Task: estimate the RPBE//r2SCAN+rVV10 result for the reaction C3H8(g) → CH(CH3)2* + H* (dissociative adsorption; CH(CH3)2 goes to the Ga atom and H to the N atom) at two top atoms that face each other across a trough (bare Ga and bare N) on clean GaN(10-10) surface (1.32 nm² surface cell) (remark: r2SCAN+rVV10 missed its lab check on barriers).
Answer: E_a (relative to the adsorbed state) 1.03 eV, E_TS − E(separated reactants) 1.23 eV, backward reaction barrier 1.41 eV and maximum uphill energy along the reaction pathway, from any state to any later one 1.23 eV

Task: estimate the rev-vdW-DF2 result for Zn(C2H5)2 adsorbed on Mo(110) precovered with 2.3 (Cp) per nm² (1.75 nm² cell) (remark: this method missed its lab check on clean surfaces).
Answer: chemisorption or physisorption energy (negative if bound) -1.51 eV